Calculated properties

RPBE-D3//r²SCAN+rVV10 predicts that Si(nPr)Cl3 adsorbed on hydroxylated anatase TiO2(001), with 4.7 terminal OH per nm² (molecular adsorbate, areal density 0.78 nm⁻²) (remark: not checked against measurements; the real surface's reconstruction is left out) has an adsorption energy (negative if bound) of -0.32 eV. rev-vdW-DF2 gives splitting of chemisorbed Al(CH<sub>3</sub>)I<sub>2</sub> into adsorbed Al(CH<sub>3</sub>)I and an iodine adatom on Al-terminated θ-CuAl<sub>2</sub>(001) a Al-I distance in the transition state (breaking bond) of 3.50 Å, a magnitude of the transition state's imaginary frequency (rigid slab) of 60 cm-1, a net Bader charge on the adsorbate in the transition state of -1.16 e and a zero-point correction to the forward barrier of -0.02 eV. r²SCAN + Boltzmann transport with a constant mean free path predicts that fcc scandium(II) hydride (crystal structure from r2SCAN) (remark: not checked against measurements) has a transverse orbital magnetoresistance Δρ/ρ (averaged over three axes, with field times mean free path at 100 T nm) of 0.047 %, a transverse orbital magnetoresistance Δρ/ρ (averaged over three axes, with field times mean free path at 1000 T nm) of 4.2 %, a longitudinal orbital magnetoresistance Δρ/ρ (averaged over three axes, with field times mean free path at 100 T nm) of 0.057 % and a longitudinal orbital magnetoresistance Δρ/ρ (averaged over three axes, with field times mean free path at 1000 T nm) of 4.9 %. r²SCAN+rVV10 predicts that the etch step (*O)2SiF2 + CF2(g) → (*O)SiF2-CF2-*O (CF2 inserting into the Si-O back bond) on a-SiO<sub>2</sub> with 4.1 F atoms/nm² (before its 1.61 Å bond breaks, one Si at the site has bonded neighbors F at 1.56, 1.58 Å and O at 1.60, 1.61 Å, simulation cell area 1.45 nm²) (remark: one patch of a glass that a learned potential made; one site of one small amorphous model; the surface is metastable, as it has a lower form) has a Si-C distance at the transition state (a bond that the reaction forms) of 1.92 Å, a O-C distance at the transition state (a bond that the reaction forms) of 1.62 Å, a Si-O distance at the transition state (a bond that the reaction breaks) of 1.87 Å and a lower bound on the transition state's imaginary frequency of 202 cm-1. HSE06 on r²SCAN geometries gives an O atom (bonded to 2 In and 1 Ga; to 2 In and 2 Ga without the defect; 1.58 Å from the defect) at interstitial H (charge -1; as a hydroxyl; nearest metals Ga at 2.4 Å, In at 2.5 Å, In at 2.6 Å, In at 2.8 Å and Ga at 3.0 Å) in a-InGaZnO<sub>4</sub> at a low density of 4.75 g/cm³ (remark: such values missed their lab check; a learned potential made the glass; it may ionize in a larger cell; metals trap two of the electrons, and in HSE06 such forms are almost never as stable as charge +1) a quadrupole coupling C_Q of ¹⁷O of 4.63 MHz. B3LYP-D4/C-PCM with no outer waters gives [Sb(C<sub>2</sub>H<sub>4</sub>NO<sub>2</sub>)(OH)<sub>3</sub>]⁻(aq) (seesaw, singlet, ligand bound by 1 amine N; ligand, in any protonation state: glycinate) a bond length from Sb to the ligand's amine N of 2.541 Å, a shortest bond length from Sb to hydroxide of 2.011 Å and a longest bond length from Sb to hydroxide of 2.094 Å. r²SCAN+rVV10//rev-vdW-DF2 predicts that CH<sub>3</sub>CHC surface species on a Mo<sub>3</sub>Si(110) slab with silicon termination (remark: the same calculation in rev-vdW-DF2 missed its lab check) has a formation energy (against CH4(g) and H2(g)) of 3.01 eV. ωB97M-V//ωB97X-D3(BJ) predicts that gaseous Al(GeH3)Cl2 (name: dichloro(germyl)aluminium) has a change in the cation's energy on relaxing from the neutral's geometry of -0.89 eV and a change in the anion's energy on relaxing from the neutral's geometry of -1.03 eV. HSE06 ΔSCF on r²SCAN+rVV10 geometries predicts that a Si atom (bonded to O and 3 C) of intact adsorbed SiMe3(OMe) on amorphous Al<sub>2</sub>O<sub>3</sub> bearing 7.2 OH groups per square nanometer (adsorbed at a surface density of 0.90 × 10¹⁴ per cm²) (remark: its lab check passed, but had no case like this; one small patch, and a learned potential made the glass; the surface is metastable, as it has a lower form) has a core-level Si 2p3/2 binding energy (from the vacuum level of the adsorbate-free surface, calibrated to one measured line) of 106.85 eV. r²SCAN+rVV10//rev-vdW-DF2 predicts that the reaction CH3O* → HCHO* + H* on Mo(321) (remark: not checked against measurements) has a reaction energy (each species adsorbed separately) of -0.24 eV. r2SCAN meta-GGA predicts that wurtzite AlN doped with La (8.33% of all cation sites), with the dopants restricted to alternating c-planes (single-domain configuration, supercell of Al<sub>44</sub>La<sub>4</sub>N<sub>48</sub>, σ<sub>ij</sub> = 0 for all components) (remark: not checked against measurements) has an elastic constant C11 of 338 GPa, an elastic constant C12 of 131 GPa, an elastic constant C13 of 101 GPa, an elastic constant C33 of 360 GPa and an elastic constant C44 of 95 GPa. r²SCAN+rVV10 predicts that wurtzite Al0.75Sc0.25N with Zn on 2.08% of the cation sites and Si on 2.08% of the cation sites (stress-free, one quasi-random Al34Sc12SiZnN48 cell, lowest unconstrained path found for polarization reversal in 48 formula units) has a volume per cation site (at the transition state) of 22.75 Å³, a c/a ratio (at the transition state) of 1.552 and a computed band gap (at the transition state) of 3.16 eV. ωB97M-V with measured sublimation enthalpies and rev-vdW-DF2's formation energy of the solid gives the reaction 1/2 Co2(CO)8(g) + Si2H6(g) → CoSi2(s) + 4 CO(g) + 3 H2(g) (remark: this method missed its lab check) a reaction enthalpy at 298 K of -1.56 eV. r²SCAN-D4//ωB97X-D3(BJ) predicts that the gas-phase reaction e + Mo(OH)<sub>4</sub> → OH⁺ + Mo(OH)<sub>3</sub> + 2e (remark: not checked against measurements) has a thermochemical threshold energy at 0 K of 16.66 eV. harmonic transition-state theory on optB88-vdW//rev-vdW-DF2 predicts that the reaction Al(CH3)3* → Al(CH3)2* + CH3* on Ru(0001) precovered with 13.8 Al per nm² (1.02 nm² cell) (remark: the same calculation in rev-vdW-DF2 missed its lab check on clean surfaces' barriers; an adsorbed state may be short-lived; the surface itself rearranges; may be too fast, as any rise to the separated fragments isn't counted) has a log10 of the forward rate constant in s⁻¹ (200 °C) of 11.2, a log10 of the forward rate constant in s⁻¹ (300 °C) of 11.5 and a log10 of the forward rate constant in s⁻¹ (400 °C) of 11.8. r2SCAN meta-GGA gives P on the Si site at the (011) twin boundary in MnP-type NiSi (solute swapped for a Si atom 0.9 Å from the plane of the boundary, one per 0.66 nm² of boundary area) (remark: not checked against measurements) a segregation energy from a substitutional site in bulk NiSi (negative if bound) of -0.04 eV. HSE06 hybrid DFT gives an O vacancy holding two H in amorphous In-Ga oxide (In:Ga = 3:1) (mean over sites) (remark: a learned potential made the glass; not checked against measurements; only 4 of 8 sites gave a value; a larger cell would probably lower r2SCAN's barrier at most sites) a lowest single-hop barrier (charge 0, from two H on metals to H2) of 1.24 eV. harmonic transition-state theory on rev-vdW-DF2 predicts that COH* dissociation to CO* + H* on the IrAl(110) surface exposing both Al and Ir (remark: this method missed its lab check on barriers; the saddle is mainly another motion than the bond's breaking) has a log10 of the forward rate constant in s⁻¹ (200 °C) of 4.9, a log10 of the forward rate constant in s⁻¹ (300 °C) of 6.4, a log10 of the forward rate constant in s⁻¹ (400 °C) of 7.4 and a log10 of the backward rate constant in s⁻¹ (300 °C, per site at unit coverages) of -8.7. optB88-vdW//r²SCAN+rVV10 predicts that bis(acetylacetonato)dicarbonylruthenium adsorbed on amorphous Ta2O5 with 4.7 OH per nm² (1.27 nm² cell) (remark: not checked against measurements; crowded by its periodic images; one patch of a glass that a learned potential made; the slab has a lower form) has a molecular adsorption energy (negative if bound) of -1.91 eV. PBEsol on r²SCAN+rVV10 geometries gives a (111) superlattice composed of the perovskites SrTiO<sub>3</sub> and SrHfO<sub>3</sub> (2 and 2 cation planes in turn, stress-free, space group Pc, pseudocubic axes a ≤ b ≤ c) (remark: not checked against measurements) a mean Born effective charge of Hf along a of 6.23 e, a mean Born effective charge of Hf along b of 6.24 e, a mean Born effective charge of Hf along c of 6.24 e, a mean Born effective charge of O along a of -2.97 e, a mean Born effective charge of O along b of -2.98 e and a mean Born effective charge of O along c of -2.98 e. RPBE//rev-vdW-DF2 predicts that the reaction 13/3 TiSi2(s) + Ti(CH3CH(CH3)O)4(g) → 2 SiO2(s) + 20/3 SiC(s) + 16/3 TiC(s) + 14 H2(g) (remark: this method missed its lab check, putting depositions too far uphill) has an electronic reaction energy of -1.70 eV, a reaction free energy with each gas at 1 bar (200 °C) of -11.02 eV, a reaction free energy with each gas at 1 bar (300 °C) of -12.32 eV and a reaction free energy with each gas at 1 bar (400 °C) of -13.64 eV. HSE06 on r²SCAN+rVV10 geometries gives the (31-40)-oriented 180° domain wall in AlN with the wurtzite structure (IDB* model, kink interval 3½ cells, step mechanism: kink motion, biaxial strain (in the plane perpendicular to the polarization axis): +3%) (remark: not checked against measurements; small changes of the gap are unreliable) a computed band gap (of a single domain, on the supercell's k-mesh) of 4.99 eV, a computed band gap (with the walls, on the supercell's k-mesh) of 4.89 eV, a valence band edge relative to a single domain's of 0.07 eV and a conduction band edge relative to a single domain's of -0.03 eV. HSE06 on r²SCAN geometries gives an O atom (bonded to 2 Ga and 2 Zn; 2.89 Å from the defect) at interstitial H (charge -1; as H on metal; nearest metals Ga at 1.6 Å, Zn at 1.8 Å, Zn at 2.8 Å, Ga at 2.9 Å and Ga at 2.9 Å) in a-Ga-Zn-O (cation ratio Ga:Zn = 1:2) (remark: such values missed their lab check; a learned potential made the glass; usually not the lowest form at this charge) a quadrupole coupling C_Q of ¹⁷O of 3.42 MHz. PBE0-D3(BJ)//ωB97X-D3(BJ) predicts that In(CH<sub>3</sub>)<sub>3</sub> + AlH<sub>3</sub> → InH(CH<sub>3</sub>)<sub>2</sub> + AlH<sub>2</sub>(CH<sub>3</sub>) (gas-phase ligand exchange) (remark: not checked against measurements) has a reaction enthalpy at 298 K of -26.3 kJ/mol.